First-principles data

beta-B2O3 in Cmc21, at 600 K
functional: r2SCAN
lattice thermal conductivity (a): 42 W/(m K)
lattice thermal conductivity (b): 35 W/(m K)
lattice thermal conductivity (c): 41 W/(m K)

Hf5Si3 in P63/mcm, at 600 K
functional: r2SCAN
remark: metallic, and in good metals electrons carry most of the heat; by r2SCAN, their part is 20 W/(m K) at 300 K; the lattice part leaves out scattering by electrons, so may be too high
lattice thermal conductivity: 8.5 W/(m K)
isotopically pure lattice thermal conductivity: 8.6 W/(m K)
lattice thermal conductivity in 100 nm grains: 5.2 W/(m K)
lattice thermal diffusivity: 3.8 mm²/s
isochoric heat capacity: 2.21 MJ/(m³ K)
heat capacity weighted anharmonic linewidth percent of frequency: 1.7

hexagonal zinc telluride in #186, T = 300 K
functional: r²SCAN+rVV10
lattice thermal conductivity (a): 17 W/(m K)
lattice thermal conductivity (b): 17 W/(m K)
lattice thermal conductivity (c): 17 W/(m K)
observed: ZnTe (F-43m): thermal conductivity = 0.18 W/(cm K) (300 K, lattice part); ZnTe (cubic, F-43m): thermal conductivity = 0.18 W/(cm K) (300 K)

15R-silicon carbide, T = 300 K
functional: r2SCAN
lattice thermal conductivity (a): 400 W/(m K)
lattice thermal conductivity (b): 400 W/(m K)
lattice thermal conductivity (c): 320 W/(m K)
observed: SiC (4H, P63mc): thermal conductivity = 345 W/(m K) (single crystal, along c, 300 K, semi-insulating); SiC (6H, P63mc): thermal conductivity = 4.9 W/(cm K), or 490 W/(m K) (in the basal plane, 298 K)

Rb2Si4O9 in #176, T = 600 K
functional: r2SCAN
lattice thermal conductivity (a): 2.5 W/(m K)
lattice thermal conductivity (b): 2.5 W/(m K)
lattice thermal conductivity (c): 4.4 W/(m K)

MnKP in #129, T = 600 K
functional: r2SCAN
lattice thermal conductivity (a): 5.0 W/(m K)
lattice thermal conductivity (b): 5.0 W/(m K)
lattice thermal conductivity (c): 1.1 W/(m K)

orthorhombic inverse perovskite Ca3GeO in #62, T = 600 K
functional: r2SCAN
lattice thermal conductivity (a): 1.6 W/(m K)
lattice thermal conductivity (b): 1.5 W/(m K)
lattice thermal conductivity (c): 1.6 W/(m K)

Cr5CsSe8 in #12, T = 300 K
functional: r2SCAN
lattice thermal conductivity (a): 2.5 W/(m K)
lattice thermal conductivity (b): 5.7 W/(m K)
lattice thermal conductivity (c): 2.0 W/(m K)